DFT results

[GW (G0W0 from PBE)] RbPbI2Br (P4/mmm), at 2 GPa: calculated band gap = 1.8 eV